2H-MoS2 (P63/mmc) with 6.25% of the S atoms replaced by Br (2.3×10²¹ cm⁻³), bulk layered crystal, periodic array of neutral dopants, at the undoped r2SCAN+rVV10 lattice, no spin-orbit coupling
functional: HSE06 on r2SCAN+rVV10 geometries
remark: not checked against measurements
EF − EC (rigid-band approximation, undoped host at the same electron concentration): 0.186 eV
rigid-band density of states at the Fermi level of the undoped host at the same electron concentration: 1.8e+22 per eV per cm³

gas-phase DEA channel Bi(NH2)2 + e⁻ → Bi(NH2) + NH2⁻
functional: ωB97M-V//ωB97X-D3(BJ)
remark: not checked against measurements
thermochemical reaction threshold ΔE(0 K): 1.31 eV